compound & space group & functional & volume per atom [Å^3/atom] \\
\hline
strontium rhodium gold nitride (Sr2RhAuN) & P4/mmm, no. 123 & LDA & 20.6 \\